Simulation summary

indium nitride (InN), biaxially strained by -4.5% in the (10-10) plane; PBEsol on HSE06 bands with spin–orbit coupling; isotropic average of the electron mobility at room temperature 3259 cm² V⁻¹ s⁻¹; mean mobility of electrons parallel to the strained plane at room temperature 3074 cm² V⁻¹ s⁻¹; mobility of electrons along the normal to the strained plane at room temperature 3630 cm² V⁻¹ s⁻¹; p-type carrier mobility at room temperature (orientational average) 110.6 cm² V⁻¹ s⁻¹; average hole mobility in the strained plane at room temperature 140.8 cm² V⁻¹ s⁻¹; mobility of holes along the normal to the strained plane at room temperature 50.08 cm² V⁻¹ s⁻¹; vs expt.: InN (wurtzite, P63mc): electron mobility 3200 cm²/(V s) (298 K, low doping); unstrained InN (wurtzite, P63mc): hole mobility 30 cm²/(V s) (300 K)
radium aluminum indium telluride (RaAlInTe4) in I222, no. 23, ε_[100] = +2.4%, uniaxial; DFT-PBEsol (remark: without LO-TO splitting); highest Γ-point phonon frequency 299 cm^-1